Calculated properties

short-circuited NbN(110)/Hf0.5Zr0.5O2(001)/NbN(110) capacitor with a ferroelectric Pca2_1 film, 8 cation planes thick, ordered alloy, rock-salt NbN strained to fit the film, abrupt single-domain model, polarization counted from cubic fluorite, planes counted from the interface that the polarization points away from by r²SCAN+rVV10 (remark: not checked against measurements) => mean cation Bader charge in cation plane 1 2.58 e, mean cation Bader charge in cation plane 2 2.67 e, mean cation Bader charge in cation plane 3 2.67 e, mean cation Bader charge in cation plane 4 2.67 e, mean cation Bader charge in cation plane 5 2.67 e, mean cation Bader charge in cation plane 6 2.67 e
Pt(111)/w-Al0.67Sc0.33N(0001)/Pt(111) capacitor in short circuit, 8 cation planes thick, ordered alloy with zigzag chains of the rarer cation, fcc Pt strained to fit the film, abrupt single-domain model, with Mg in place of all the outermost cations at its top interface, polarized away from the top interface, planes counted from the interface that the polarization points away from by r²SCAN+rVV10 (remark: not checked against measurements) => mean cation Bader charge in cation plane 1 1.67 e, mean cation Bader charge in cation plane 2 2.24 e, mean cation Bader charge in cation plane 3 2.24 e, mean cation Bader charge in cation plane 4 2.24 e, mean cation Bader charge in cation plane 5 2.24 e, mean cation Bader charge in cation plane 6 2.24 e
a shorted capacitor of wurtzite AlN (0001) between IrAl(110) electrodes, 8 cation planes thick, CsCl-type IrAl strained to fit the film, abrupt single-domain model, planes counted from the interface that the polarization points away from by r²SCAN+rVV10 (remark: not checked against measurements; the electrode is strained by up to 5.8%) => mean cation Bader charge in cation plane 1 2.39 e, mean cation Bader charge in cation plane 2 2.40 e, mean cation Bader charge in cation plane 3 2.40 e, mean cation Bader charge in cation plane 4 2.40 e, mean cation Bader charge in cation plane 5 2.40 e, mean cation Bader charge in cation plane 6 2.40 e
short-circuited TaC(111)/Pca2_1-Hf0.5Zr0.5O2(001)/TaC(111) heterostructure with each electrode terminated by its C plane, 8 cation planes thick, ordered alloy, rock-salt TaC strained to fit the film, single domain, polarization counted from cubic fluorite, planes counted from the interface that the polarization points away from by r²SCAN+rVV10 (remark: not checked against measurements; an electrode reconstructed; an interface reacted) => mean cation Bader charge in cation plane 1 2.57 e, mean cation Bader charge in cation plane 2 2.67 e, mean cation Bader charge in cation plane 3 2.67 e, mean cation Bader charge in cation plane 4 2.67 e, mean cation Bader charge in cation plane 5 2.67 e, mean cation Bader charge in cation plane 6 2.67 e